{"formula": "In3SbSeS", "sg": "Cmcm, No. 63", "xc": "TM", "remark": "doubtful: it includes the strain energy of another functional's geometry", "alloy formation enthalpy from the I4/mmm parent compounds In3SbSe2 and In3SbS2 [meV per atom]": 0.193}